DFT results

Bi1 Ru4 Sc1 Zr2(1 0 1) surface [I4/mmm, tetragonal] by r2SCAN+rVV10 => surface formation energy 2.1 J/m^2
B2 C2 Li1(0001) surface [R-3m, rhombohedral] by r2SCAN+D4 => surface formation energy 0.2 J/m^2
Mo2 Ta1 Te4(0 1 0) surface [P-1, triclinic] by r2SCAN meta-GGA => surface formation energy 0.3 J/m^2
Li2BaSiS4 [I-42m], (101) surface by r2SCAN meta-GGA => surface formation energy 0.6 J/m^2
O13 Sn3 Ta2 Zn2(1 0 3) surface [P-1, triclinic] by r2SCAN meta-GGA => surface formation energy 1.2 J/m^2
Cs2InGaF6 [R-3m], (10-14) surface by r2SCAN+rVV10 => surface formation energy 0.2 J/m^2
BaLa3Al4O12 [Im-3m], (411) surface by r2SCAN meta-GGA => surface formation energy 1.4 J/m^2
Zn2Ti4N3 [P-3m1], (0001) surface by r2SCAN meta-GGA => surface formation energy 1.1 J/m^2
La7 O32 Si1 Ta7 Th1(1 1 1) surface [P1, triclinic] by r2SCAN meta-GGA => surface formation energy 1.1 J/m^2
Al2 N2 Tl1(0001) surface [P3m1, trigonal] by r2SCAN meta-GGA => surface formation energy 0.2 J/m^2
Hf2 O5 Se1 Zr1(1 0 0) surface [P21/c, monoclinic] by r2SCAN+rVV10 => surface formation energy 0.3 J/m^2
C2 Na2 Pd1(10-10) surface [P-3m1, trigonal] by r2SCAN meta-GGA => surface formation energy 0.3 J/m^2
B3 Nb2(1 1 1) surface [Cmcm, orthorhombic] by r2SCAN meta-GGA => surface formation energy 2.7 J/m^2
In5Al7S18 [P1], (1-20) surface by r2SCAN meta-GGA => surface formation energy 0.5 J/m^2
Ge3 Si1 Ti2(1 0 2) surface [Pmma, orthorhombic] by r2SCAN meta-GGA => surface formation energy 1.2 J/m^2
Ba1 Cu1 Pt4(10-10) surface [P-6m2, hexagonal] by r2SCAN meta-GGA => surface formation energy 1.5 J/m^2
Hg2SnGeAs4 [I-4], (213) surface by r2SCAN+rVV10 => surface formation energy 0.7 J/m^2
Ni2CuSi [I4/mmm], (100) surface, no spin by r2SCAN meta-GGA => surface formation energy 1.9 J/m^2
As1 C3 Zr4(10-12) surface [P63/mmc, hexagonal] by r2SCAN meta-GGA => surface formation energy 2.2 J/m^2
As6 Ca6 Cu3 Rh1 Zn2(11-21) surface [P-62m, hexagonal] by r2SCAN meta-GGA => surface formation energy 1.0 J/m^2
Ag2 Hg2 Sn1 Zr15(2 1 1) surface [P42/m, tetragonal] by r2SCAN+rVV10 => surface formation energy 2.0 J/m^2
Ag2 Ge1 S3(0 1 0) surface [Cmc21, orthorhombic] by r2SCAN meta-GGA => surface formation energy 0.3 J/m^2
Li1 O4 Rh1 Si1(1 2 1) surface [Pnma, orthorhombic] by r2SCAN meta-GGA => surface formation energy 1.5 J/m^2
Ni3 Sb4 Sm3(1 1 0) surface [I-43d, cubic], another cut, no spin by r2SCAN meta-GGA => surface formation energy 1.1 J/m^2
Cd1 O6 Sb2(10-11) surface [P312, trigonal] by r2SCAN meta-GGA (remark: may be polar) => surface formation energy 1.2 J/m^2
Ca2 Sn1 Sr1 Te4(1 1 0) surface [Fmm2, orthorhombic] by r2SCAN meta-GGA => surface formation energy 0.6 J/m^2
Mo2 P1(0 1 0) surface [Pnnm, orthorhombic] by r2SCAN meta-GGA => surface formation energy 2.0 J/m^2
Ca5 Sn1 Te6(0001) surface [P-3m1, trigonal] by r2SCAN+rVV10 => surface formation energy 0.4 J/m^2
chalcopyrite ZnSnAs2(2 1 3) surface [I-42d, tetragonal] by r2SCAN+rVV10 (remark: may be polar) => surface formation energy 0.9 J/m^2
Ag2 Al1 Ga1 Te4(1 0 1) surface [I-4, tetragonal] by r2SCAN+rVV10 => surface formation energy 0.4 J/m^2
Ca8 O24 Tc1 Ti7(0 1 -1) surface [P-1, triclinic] by r2SCAN meta-GGA => surface formation energy 1.3 J/m^2
Ba6 Bi3 Rb1 Sr1 Te3(3-2-12) surface [R3, rhombohedral] by r2SCAN+rVV10 (remark: may be polar) => surface formation energy 0.6 J/m^2